HSE gives a substitutional magnesium impurity at the zinc site neighboring a substitutional tin impurity at the zinc site in zinc oxide (ZnO) a (2+/1+) double donor level above the valence band of 2.32 eV and a (2+/1+) double donor level below the conduction band of 0.21 eV.
HSE gives a random alloy of CuAl0.233Rh0.767O2 (space group R-3m) a calculated electronic band gap of 2.55 eV.